Simulation summary

We ran r²SCAN+rVV10 on a ThTe(111) (Pm3̄m)/Al₂O₃(0001) (R3̄c) junction and found that its interface dipole barrier is 0.75 eV.
When a ZnAl₂Se₄(001) (I4̄)/Cu₂CdGeSe₄(001) (I4̄2m) junction is calculated with r²SCAN+rVV10, the interface dipole barrier is 0.98 eV.